- amorphous InGaZnO4 (cooled at 3 K/ps), O atom (neighbours Ga at 1.88 Å (which has 4 O), Zn at 2.00 Å (3 O), Zn at 2.10 Å (4 O), In at 2.18 Å (5 O); 2.97 Å from the defect) at an O vacancy (charge +2; the missing O was bonded to 1 In, 1 Ga and 2 Zn; nearest metals Zn at 2.2 Å, In at 2.5 Å, Ga at 2.7 Å, Zn at 3.0 Å and In at 3.5 Å): r²SCAN (remark: not checked against measurements; a learned potential made the glass; includes a lasting rearrangement of the glass; without the cell's charged background, about 0.2 eV higher per unit of positive charge; with the core hole its sign may differ) initial-state O 1s binding-energy shift (relative to its element's mean in the defect-free film) 0.95 eV, initial-state O 1s binding-energy shift (relative to the same atom without the defect) 0.64 eV